First-principles data

Formula; Symmetry; System; Method; Remark; Result
tetragonal Ga4NPAs2; #111; -; DFT (r2SCAN); -; theoretical band gap Eg 0.00 eV
HfZr2TiN4; Pmm2; -; DFT-PBE; -; distance from titanium to the furthest atom in its first coordination sphere 2.258 Å
tetragonal InSc2N3; #139; -; PW91; -; cell volume per atom 12.2 Å³/atom
trigonal ordered Hf1.5Ti0.5NbN3; #164; under biaxial strain of +1.5% in the (0001) plane, other dimensions fixed; DFT (r2SCAN); -; "density of states N(E) averaged over approximately EF ± 0.4 eV 0.362 states/eV per atom; strain energy Es 9.696 meV atom⁻¹; average in-plane stress (σxx + σyy)/2 (tensile > 0) 9.487 GPa"
Co2PdNi; Cmmm; -; DFT (LDA); -; magnetization M 1.13 μB/atom
rhombohedral AlBP2; #160; -; DFT (r2SCAN); -; lowest zone-centre optic mode frequency (negative when imaginary) 146.4 cm^-1
rock-salt aluminum phosphide; -; -; DFT (r2SCAN); -; cell volume per atom 16.1 Å³/atom
tetragonal GeSi5; #119; -1.5% biaxial strain parallel to (001); SevenNet-0 (machine-learned potential); without LO-TO splitting; highest optical phonon frequency at Γ 405 cm^-1
orthorhombic TaSiCSn; #25; uniaxial strain ∥ [001]: -0.5%; DFT (r2SCAN); doubtful; average electron speed at the Fermi level 3.237 10⁵ m/s
monoclinic TiWO5; #6; -1% biaxial strain parallel to (001); DFT (r2SCAN); -; "distance from titanium to the furthest atom in its first coordination sphere 2.176 Å; relative change in the (001) interplanar spacing 0.780 %"
BiSe3; P4/mmm; -; PET-OMAD-S (machine-learned potential); -; cell volume per atom 24.9 Å³/atom
Fe3CoNi; Fmm2; -3.6% biaxial strain in the (100) plane; DFT-PBEsol; -; "lattice constant a 3.033 Å; lattice constant b 3.786 Å; lattice constant c 18.85 Å; crystallographic density Dx 8.753 g/cc; mean NN distance 2.406 Å; distance from cobalt to the closest atom in its first coordination shell 2.421 Å"
MgZn3O4; P3m1; -; PET-OMat-S (machine-learned potential); -; cell volume per atom 12.4 Å³/atom
trigonal Cd6S5Se; #156; -; DFT-PBE; -; theoretical band gap Eg 0.80 eV
tetragonal Ti2CdPb; #139; -; DFT-PBEsol; -; density of states N(E) averaged over approximately EF ± 0.4 eV 0.937 states/eV per atom
C14 TiZn2; P63/mmc; +3% biaxial strain in the (0001) plane, other dimensions held; BLYP; doubtful; density of states N(E) averaged over approximately EF ± 0.4 eV 1.190 states/eV per atom